Calculations on Pt2PdSi [P21/m] with PET-OMat-S (machine-learned potential) yield an average volume per atom of 16.5 Å³ per atom.